## α-MoB2 (P6/mmm)
rMS-RPBEl results
density of states within about 0.4 eV of the Fermi energy: 0.493 states/eV per atom

## Pt5NiCu6 (Immm), neutral Pt vacancy (site 3 of 3), 36-atom cell
r2SCAN results
density of states within about 0.4 eV of the Fermi energy: 1.080 states/eV per atom

## Be2SnPbSb4 (I-4)
r2SCAN results
density of states within about 0.4 eV of the Fermi energy: 0.096 states/eV per atom
mixing energy relative to BeSnSb2 and BePbSb2 in the I-42d structure: 1.091 meV atom⁻¹

## NbCr4Ga (F-43m), Sn(Ga), 1 in every 4 substituted
AM05 results
density of states within about 0.4 eV of the Fermi energy: 0.636 states/eV per atom

## Hf5TaC4N2 (P-3m1), Zr(Hf) (site 3 of 3), 1 in every 15 substituted
MS1 results
density of states within about 0.4 eV of the Fermi energy: 0.180 states/eV per atom

## CoPtNi2 (P4/mmm)
r2SCAN+rVV10 results
density of states within about 0.4 eV of the Fermi energy: 0.886 states/eV per atom
spin polarization P close to the Fermi level: -70.50 %
maximum atom-resolved spin moment: 2.109 Bohr magnetons

## LaCu2O4 (I41/a), v(La)^×, 28-atom simulation cell
r2SCAN results
density of states within about 0.4 eV of the Fermi energy: 0.247 states/eV per atom
spin polarization P close to the Fermi level: 30.95 %
total spin moment per cell: 0.999 Bohr magnetons
maximum atom-resolved spin moment: 0.154 Bohr magnetons

## La3Cu8Zn (P3m1), Zn(Cu)^× (next to 6 Cu, 5 La and 1 Zn), 36-atom simulation cell
HSE06 results
density of states within about 0.4 eV of the Fermi energy: 0.449 states/eV per atom

## TiTa2NbC4 (P4/mmm), Ti(Ta)^×, 32-atom simulation cell
HSE06 results
density of states within about 0.4 eV of the Fermi energy: 0.256 states/eV per atom

## MnAu2Al (P4/mmm)
WC results
remark: not the ground state
density of states within about 0.4 eV of the Fermi energy: 0.486 states/eV per atom
spin polarization P close to the Fermi level: -35.30 %
maximum atom-resolved spin moment: 3.881 Bohr magnetons

## lead palladium oxide (Imma), v(Pb)^×, 32-atom simulation cell
LDA results
density of states within about 0.4 eV of the Fermi energy: 0.348 states/eV per atom

## Pt4Au4MgAg7 (R3m)
r2SCAN results
remark: doubtful
density of states within about 0.4 eV of the Fermi energy: 0.384 states/eV per atom

## Ba2PdCuAl6 (R-3m), Al(Cu)^×, 40-atom simulation cell
TASK results
density of states within about 0.4 eV of the Fermi energy: 0.244 states/eV per atom

## Mg3Pt2PdGa3 (P31m), v(Ga)^×, 27-atom simulation cell
r2SCAN+D3(BJ)-ATM results
density of states within about 0.4 eV of the Fermi energy: 0.318 states/eV per atom

## Ag6Cu (I4/mmm), Cd(Ag) (site 1 of 3), 1 in every 30 substituted
SOGGA11 results
density of states within about 0.4 eV of the Fermi energy: 0.292 states/eV per atom

## La2Pt3Zn2 (P21/m), Au(Zn), 1 in every 8 substituted
r2SCAN results
density of states within about 0.4 eV of the Fermi energy: 0.477 states/eV per atom

## Sc3Ni4Ge2Si2 (Immm)
PBEsol results
density of states within about 0.4 eV of the Fermi energy: 0.520 states/eV per atom

## UNi2P2 (I4/mmm)
WC results
density of states within about 0.4 eV of the Fermi energy: 1.619 states/eV per atom
maximum atom-resolved spin moment: 0.000 Bohr magnetons

## MgV2O4 (R3m), Va(Mg)^× (4-fold site), 28-atom simulation cell
HSE06 results
remark: doubtful: the run may have ended in a false, metastable or unconverged electronic or spin state
density of states within about 0.4 eV of the Fermi energy: 0.137 states/eV per atom

## Zr5P2Se4 (C2/m), Hf(Zr) (site 1 of 3), 1 in every 15 substituted
HSE06+D3(BJ) results
density of states within about 0.4 eV of the Fermi energy: 0.225 states/eV per atom

## Nb4Mo5 (P-3m1), v(Mo)^× (next to 1 Mo and 7 Nb), 36-atom simulation cell
HSE06 results
density of states within about 0.4 eV of the Fermi energy: 0.512 states/eV per atom

## Sc4Sb3Te (Cmmm)
GAM results
density of states within about 0.4 eV of the Fermi energy: 0.368 states/eV per atom

## WNi12Zn3 (P4/mmm), Co(Ni) (site 4 of 5), 8.33% Co doping
HSE06 results
density of states within about 0.4 eV of the Fermi energy: 0.290 states/eV per atom
spin polarization P close to the Fermi level: -33.46 %
total spin moment per cell: 4.496 Bohr magnetons
maximum atom-resolved spin moment: 1.992 Bohr magnetons

## Ti4MoAl3 (P4/mmm), Hg(Al) (site 2 of 3), 1 in every 12 substituted
HSE06 results
remark: doubtful: it relaxed to a cell whose proportions differ from the given one's by over 8%
density of states within about 0.4 eV of the Fermi energy: 0.594 states/eV per atom

## La2Ti13Se12 (C2/m), dopants far apart
optB88-vdW results
density of states within about 0.4 eV of the Fermi energy: 0.780 states/eV per atom

## VPt3Te8 (P-3m1), neutral Te vacancy (site 1 of 4), 36-atom cell
vdW-DF-cx results
density of states within about 0.4 eV of the Fermi energy: 0.503 states/eV per atom
spin polarization P close to the Fermi level: 35.96 %
total spin moment per cell: 6.097 Bohr magnetons
maximum atom-resolved spin moment: 2.030 Bohr magnetons

## La2Ir4Sn3Ge (P-4m2), Ir(i)^×, 30-atom simulation cell
r2SCAN results
density of states within about 0.4 eV of the Fermi energy: 0.472 states/eV per atom

## PdNi3In6 (P3m1), v(In)^× (site 4 of 6), 30-atom simulation cell
PBEsol results
density of states within about 0.4 eV of the Fermi energy: 0.404 states/eV per atom

## YMn2B2 (I4/mmm), neutral Y-on-Mn antisite, 25-atom cell
HSEsol results
density of states within about 0.4 eV of the Fermi energy: 0.327 states/eV per atom
spin polarization P close to the Fermi level: -4.26 %
total spin moment per cell: 24.07 Bohr magnetons
maximum atom-resolved spin moment: 3.128 Bohr magnetons

## Ir4CuAl5 (P4/mmm), Au substituting for Cu, 1 in 4
HSE06 results
density of states within about 0.4 eV of the Fermi energy: 0.168 states/eV per atom

## GdMnSi (P4/nmm), Sb(Si), 1 in every 8 substituted
HISS results
density of states within about 0.4 eV of the Fermi energy: 0.424 states/eV per atom
spin polarization P close to the Fermi level: -22.28 %
total spin moment per cell: 92.91 Bohr magnetons
maximum atom-resolved spin moment: 7.338 Bohr magnetons

## Ti2Nb8Ge3Si3 (P1)
HSE06 results
density of states within about 0.4 eV of the Fermi energy: 0.485 states/eV per atom